Computed values

binary-encounter-Bethe (BEB) theory on G0W0 levels//ωB97X-D3(BJ) predicts that gaseous B(vinyl)3 (name: trivinylborane) (remark: not checked against measurements) has a total cross section for ionization by electron impact at 10 eV of 0.0108 Å², a total cross section for ionization by electron impact at 12 eV of 0.836 Å², a total cross section for ionization by electron impact at 15 eV of 2.85 Å², a total cross section for ionization by electron impact at 20 eV of 6.79 Å², a total cross section for ionization by electron impact at 30 eV of 12.6 Å² and a total cross section for ionization by electron impact at 50 eV of 17.1 Å².
binary-encounter-Bethe (BEB) theory on Hartree-Fock orbitals with an ωB97M-V threshold gives gaseous WFCl2 (name: dichlorofluorotungsten) (remark: not checked against measurements) a total cross section for ionization by electron impact at 10 eV of 0.0900 Å².
binary-encounter-Bethe (BEB) theory on G0W0 levels//ωB97X-D3(BJ) gives gaseous GaMe3(thf) (name: trimethyl(tetrahydrofuran)gallium) (remark: not checked against measurements) a total cross section for ionization by electron impact at 10 eV of 0.298 Å², a total cross section for ionization by electron impact at 12 eV of 1.00 Å², a total cross section for ionization by electron impact at 15 eV of 3.60 Å², a total cross section for ionization by electron impact at 20 eV of 9.24 Å², a total cross section for ionization by electron impact at 30 eV of 17.6 Å² and a total cross section for ionization by electron impact at 50 eV of 24.4 Å².
binary-encounter-Bethe (BEB) theory on Hartree-Fock orbitals with an ωB97M-V threshold gives gaseous Se(OH)(OtBu) (name: (tert-butoxo)(hydroxo)selenium) (remark: not checked against measurements) a total cross section for ionization by electron impact at 10 eV of 0.324 Å², a total cross section for ionization by electron impact at 12 eV of 0.764 Å², a total cross section for ionization by electron impact at 15 eV of 1.97 Å², a total cross section for ionization by electron impact at 20 eV of 5.42 Å², a total cross section for ionization by electron impact at 30 eV of 10.9 Å² and a total cross section for ionization by electron impact at 50 eV of 15.8 Å².